Computed values

[HSE12] cubic Nb₄GeSe₈(001) surface [F4̄3m, No. 216], slab thickness = 5.2 Å: electron affinity χ = 4.89 eV
[r2SCAN meta-GGA] triclinic CuAg₃Nb₄O₁₂ [P1, No. 1]: computed Eg = 0.82 eV
[OFR2] Co2PtTe4 [Fd-3m], neutral Pt-on-Co antisite, 28-atom cell: DOS near EF (about ±0.4 eV) = 0.397 states/eV per atom
[HSE06 hybrid DFT] cubic Fe₅Al₈ [I4̄3m, No. 217] (remark: doubtful: it includes the strain energy of another functional's geometry): enthalpy of formation = -0.08 eV per atom
[HSE06 hybrid DFT] SrMg6Al2 [P4/mmm], Y substituting for Sr, 1 in 4: DOS near EF (about ±0.4 eV) = 0.347 states/eV per atom
[DFT (PBEsol)] Ga3Al3P5As [P2], neutral P-on-Al antisite (next to 1 As and 3 P), 24-atom cell, from the pure elements: ΔEf = 2.77 eV
[optB86b-vdW] Ru2Rh2NiAl5, (110) film, about 8 Å thick: work function φ = 4.91 eV
[HISS] Rh3GeBi2 [Cm]: DOS near EF (about ±0.4 eV) = 0.378 states/eV per atom